{"compound": "AlB2-type ThAl₂", "system": "-1.2% uniaxial strain along [0001]", "method": "MACE-MPA-0 (machine-learned potential)", "E_strained − E_unstrained [meV atom⁻¹]": 0.539, "uniaxial stress σ (positive in tension) [GPa]": -0.593}
{"compound": "AuZnP₃", "space_group": "C2/m", "system": "+1.5% uniaxial strain along [100]", "method": "SevenNet-0 (machine-learned potential)", "E_strained − E_unstrained [meV atom⁻¹]": 0.744, "uniaxial stress σ (positive in tension) [GPa]": 0.868}
{"compound": "marcasite-type RuTe2", "space_group": "Pnnm", "system": "+3.6% uniaxial strain along [100]", "method": "PBE", "remark": "doubtful", "E_strained − E_unstrained [meV atom⁻¹]": 11.45}
{"compound": "ZrSiO4", "space_group": "I41/amd", "system": "+1.5% uniaxial strain along [001], other dimensions held", "method": "rigid-ion Morse (force field)", "E_strained − E_unstrained [meV atom⁻¹]": 3.389, "uniaxial stress σ (positive in tension) [GPa]": 6.490}
{"compound": "Ge₂Ga₂Te₅", "space_group": "P-3m1", "system": "+1.2% biaxial strain in the (0001) plane", "method": "r2SCAN+rVV10", "remark": "doubtful", "E_strained − E_unstrained [meV atom⁻¹]": 2.246}
{"compound": "Hf₃Mo₃Sn₂", "space_group": "R32", "system": "+2.4% biaxial strain in the (11-20) plane", "method": "SevenNet-l3i5 (machine-learned potential)", "E_strained − E_unstrained [meV atom⁻¹]": 12.21, "average in-plane stress (tensile positive) [GPa]": 4.227}
{"compound": "PbSiGe₂", "space_group": "P3m1", "system": "+3% biaxial strain in the (0001) plane, other dimensions held", "method": "PET-OMAD-S (machine-learned potential)", "E_strained − E_unstrained [meV atom⁻¹]": 16.88, "average in-plane stress (tensile positive) [GPa]": 3.186}
{"compound": "MgZn₃O₄", "space_group": "Pmm2", "system": "+1.5% biaxial strain in the (001) plane", "method": "MACE-MPA-0+D3(BJ) (machine-learned potential)", "E_strained − E_unstrained [meV atom⁻¹]": 1.433, "average in-plane stress (tensile positive) [GPa]": 1.235}